Calculated properties

[ωB97X-D3(BJ)] saddle point for the gas-phase SiBr4 + CH3C(O)OH → SiBr3OC(CH3)(O) + HBr protonolysis reaction, singlet pathway: imaginary-mode wavenumber (magnitude) = 144 cm-1, sum of Hirshfeld atomic charges Σq over the fragment from reactant 1 = -0.25 e
[ωB97X-D3(BJ)] transition state of the gas-phase protolysis SiH(N(CH3)2)3 + HBr → SiHBr(N(CH3)2)2 + HN(CH3)2, singlet pathway, elementary step 2 of 2: imaginary-mode wavenumber (magnitude) = 50 cm-1, sum of Hirshfeld atomic charges Σq over the fragment from reactant 1 = 0.21 e
[ωB97X-D3(BJ)] the transition state of the gas-phase abstraction Si(CH3)3(N(CH3)2) + O → Si(CH3)3(N(CH2)(CH3)) + OH, triplet path: imaginary-mode wavenumber (magnitude) = 88 cm-1, sum of Hirshfeld atomic charges Σq over the fragment from reactant 1 = 0.05 e, α minus β electron population on the first reactant's atoms = 0.18
[ωB97X-D3(BJ)] the transition state of the gas-phase ligand exchange Pt(CH2CHCH2)2 + GeH4 → PtH(CH2CHCH2) + GeH3CH2CHCH2, singlet path, step 1 of 2: imaginary-mode wavenumber (magnitude) = 68 cm-1, r_Pt–Ge (extra reactant–reactant bond) = 2.83 angstrom, Mayer bond order (MBO) of the additional Pt–Ge bond linking the reactants = 0.24, sum of Hirshfeld atomic charges Σq over the fragment from reactant 1 = 0.02 e
[ωB97X-D3(BJ)] saddle point (TS) located for the gas-phase silylation Ti(N(CH3)2)4 + SiH2Cl2 → Ti(N(CH3)2)3(SiHCl2) + HN(CH3)2, singlet pathway, elementary step 1 of 2: imaginary-mode wavenumber (magnitude) = 1183 cm-1, sum of Hirshfeld atomic charges Σq over the fragment from reactant 1 = 0.32 e
[ωB97X-D3(BJ)] transition state of the gas-phase abstraction Rh(EtCp)(chd) + OH → Rh(cyclo[CH2CHCHCHCHCH])(EtCp) + H2O, doublet path; chd: 1,3-cyclohexadiene: imaginary-mode wavenumber (magnitude) = 1667 cm-1, r_Rh–O (extra reactant–reactant bond) = 2.10 angstrom, Mayer bond order (MBO) of the additional Rh–O bond linking the reactants = 0.50, sum of Hirshfeld atomic charges Σq over the fragment from reactant 1 = 0.17 e, α minus β electron population on the first reactant's atoms = 0.93
[ωB97X-D3(BJ)] activated complex through which Rh(CH2CHCH2)(CO)2 and In(CH3)3 exchange ligands in the gas phase to form Rh(CH3)(CO)2 and In(CH2CHCH2)(CH3)2, singlet pathway: imaginary-mode wavenumber (magnitude) = 100 cm-1, r_Rh–In (extra reactant–reactant bond) = 2.73 angstrom, Mayer bond order (MBO) of the additional Rh–In bond linking the reactants = 0.16, sum of Hirshfeld atomic charges Σq over the fragment from reactant 1 = 0.12 e
[ωB97X-D3(BJ)] transition structure for the gas-phase insertion reaction between WOF4 and SiF2 to give WO(SiF3)F3, singlet pathway: imaginary-mode wavenumber (magnitude) = 229 cm-1, sum of Hirshfeld atomic charges Σq over the fragment from reactant 1 = -0.03 e